Computed values

hybrid DFT (HSE06) predicts that vacant O site in amorphous InGaZnO4 (3 K/ps quench) (remark: a learned potential made the glass; not checked against measurements) has a σ of the lowest one-hop vacancy barrier over sites, charge +2 of 0.40 eV.